Computed values

Within LDA, the Mn-on-Ru substitutional defect at a CsCl-type RuAl Σ5 (210)[001] symmetric tilt CSL boundary (0.84 at/nm² of solute) is found to have a magnetic moment of the Mn solute of 2.69 μB.
H solute atom at a CSL interface of Cu(111) and W(110) (most favourable solute site, one atom per 1.11 nm² of interface, 10:8 surface-cell matching, twisted by 5.3°, W lattice strained -0.3% and -2.3%) was studied in r²SCAN (remark: an idealized interface, with no sites tried inside the W), where its shortest H-Cu distance from the solute equals 1.87 Å, its shortest H-W distance from the solute equals 1.92 Å, its Bader charge of the H solute equals -0.43 e and its Voronoi volume of the H solute equals 7.6 Å³.
an Ag atom inserted into amorphous La$_2$Si$_2$O$_7$ (charge q = +1, average of all cells) was studied in r2SCAN+rVV10 on r2SCAN geometries (remark: not checked against measurements; a learned potential made the glass), where its barrier to migrate 10 Å from its lowest site equals 1.77 eV.
heavily doped InP (F-43m) with 1.56% substitution of P by Sb ([Sb] = 3.1×10²⁰ cm⁻³) (regular array of uncharged dopant atoms, r2SCAN+rVV10-optimized cell of the undoped host, spin-orbit effects omitted) was studied in r²SCAN (remark: not checked against measurements), where its shift of the valence band edge on doping (aligned at the host's cores) equals 0.039 eV, its spectral weight kept by the valence band edge equals 95 %, its share of the valence band edge on Sb equals 5.4 %, its shift of the conduction band edge on doping (aligned at the host's cores) equals 0.017 eV, its spectral weight kept by the conduction band edge equals 99 % and its share of the conduction band edge on Sb equals 0.4 %.
The etch step *HfBr2 + HBr(g) → *HfBr2-Br + H (on 1 O), where Br is shared with Hf (HBr splitting its H-Br bond; once the site has reacted with 2 HBr) on uncovered monoclinic HfO$_2$ (001) (1.06 nm² supercell) was studied in rev-vdW-DF2//r2SCAN+rVV10 (remark: not checked against measurements; the surface is metastable, as it has a lower form), where its adsorption energy before reaction (negative if bound) equals -0.26 eV.
Within HSE06 on r2SCAN geometries, Cu substituting for Si at the Si-core Lomer edge dislocation in carborundum (F-43m) (Burgers vector 1/2⟨110⟩, line along ⟨110⟩, glide plane (001), core structure: 5/7 ring, one defect per 12.3 Å of line) (remark: not checked against measurements; the crystal between the cell's cores is strongly sheared) is found to have a transition level above the bulk valence band (0/-1, in the bulk) of 1.39 eV and a transition level above the bulk valence band (-1/-2, in the bulk) of 1.93 eV.
Within r2SCAN with a full core hole, the mean spectrum of 8 random O atoms in a-GaZnO (Ga:Zn = 2:1) (pristine, quenched model 5, 1 eV broadening, energies calibrated against the measured ZnO peak) (remark: such values missed their lab check; a learned potential made the glass) is found to have an onset of the O K-edge absorption (where the cross-section reaches 0.25 Mb) of 532.67 eV, a centroid of the O K-edge absorption (over 528 to 548 eV) of 538.69 eV, a peak energy of the O K-edge absorption (1st of 2 peaks) of 534.7 eV and a peak energy of the O K-edge absorption (2nd of 2 peaks) of 537.5 eV.
Nb at the Ga position in gallium(III) arsenide (total spin moment of 1 μB in the +1 charge state and 2 μB in the 0 charge state) was studied in r²SCAN (remark: such energies were too low in their lab check), where its vertical emission energy if radiative (electron capture at charge +1) equals 0.74 eV, its vertical photoionization energy (electron release from charge 0) equals 0.92 eV and its vertical photoionization energy (hole release from charge +1) equals 0.22 eV.
Within binary-encounter-Bethe (BEB) theory on Hartree-Fock orbitals with an ωB97M-V threshold, gaseous MeOCH2CH2OMe (name: 1,2-dimethoxyethane) (remark: not checked against measurements) is found to have a total electron-impact ionization cross section at 10 eV of 0.0114 Å², a total electron-impact ionization cross section at 12 eV of 0.238 Å² and a total electron-impact ionization cross section at 15 eV of 1.08 Å².
a vacant As site close to the coherent, pseudomorphic Al$_{0.25}$Ga$_{0.75}$As/GaAs(001) interface (2.1 Å into the Al0.25Ga0.75As from interface 1, at a site bonded to 1 Al + 3 Ga, Fermi level at the VBM of GaAs, against grey As) was studied in HSE06 (remark: one site in one model; not checked against measurements), where its formation energy (charge +3) equals 3.42 eV, its formation energy (charge +2) equals 3.45 eV, its formation energy (charge +1) equals 3.15 eV and its formation energy (charge 0) equals 3.83 eV.
Within r2SCAN with half a core hole, a random O atom in amorphous phase of In-Ga-Zn-O with 1:1:2 cation stoichiometry (defect-free) (remark: such values missed their lab check; a learned potential made the glass) is found to have an onset of the O K-edge absorption (where the cross-section reaches 0.25 Mb, with 1 eV broadening, calibrated to ZnO's measured peak, mean over the 3 sites where it's bonded to 1 Ga and 3 Zn) of 532.50 eV, an onset of the O K-edge absorption (where the cross-section reaches 0.25 Mb, with 1 eV broadening, calibrated to ZnO's measured peak, mean over the 5 sites where it's bonded to 2 In, 1 Ga and 1 Zn) of 532.10 eV, an onset of the O K-edge absorption (where the cross-section reaches 0.25 Mb, with 1 eV broadening, calibrated to ZnO's measured peak, mean over the 6 sites where it's bonded to 2 In and 2 Zn) of 531.54 eV, an onset of the O K-edge absorption (where the cross-section reaches 0.25 Mb, with 1 eV broadening, calibrated to ZnO's measured peak, mean over the 3 sites where it's bonded to 3 In and 1 Zn) of 531.36 eV, an onset of the O K-edge absorption (where the cross-section reaches 0.25 Mb, with 1 eV broadening, calibrated to ZnO's measured peak, mean over the 7 sites where it's bonded to 1 In, 1 Ga and 1 Zn) of 531.93 eV and an onset of the O K-edge absorption (where the cross-section reaches 0.25 Mb, with 1 eV broadening, calibrated to ZnO's measured peak, mean over the 6 sites where it's bonded to 1 In, 1 Ga and 2 Zn) of 532.18 eV.
Within PBEsol on r2SCAN geometries, Ir migration by the vacancy mechanism in TiSi2 (Fddd) (on Ti's site, paired with a vacancy of Ti, axes a < b < c) (remark: not checked against measurements; an upper bound; activation energies built on it missed their lab check) is found to have a migration barrier (along [1-10]) of 4.26 eV, a upper bound on the migration barrier (in all three dimensions) of 4.39 eV and a top of the highest hop in which the guest moves (above the lowest guest-vacancy pair) of 4.26 eV.